First-principles data

DFT-PBE predicts that cubic HfO2 in Fm-3m has a ΔE relative to P21/c of 80.35 meV/atom.